First-principles data

Compound  Case  Theory  Remark  Result
CH2CHCHCH2(ads) on Mo(110)  A = 1.12 nm²  r²SCAN+rVV10//rev-vdW-DF2  a forced packing, past saturation  coverage-averaged adsorption energy at 4.5/nm², per adsorbate, negative when stable -1.95 eV
NH3(ads) on Ru(10-15)  A = 1.35 nm²  rev-vdW-DF2  at best metastable in rev-vdW-DF2; the program warned about an electronic state  coverage-averaged adsorption energy at 8.9/nm², per adsorbate, negative when stable -0.64 eV